Simulation summary

| Crystal | Theory | Energy referenced to the starting point [eV] |
|---|---|---|
| Si: silicon with 2 As added and 3 Si removed, structure 0e4e6e | PBEsol | -0.41 |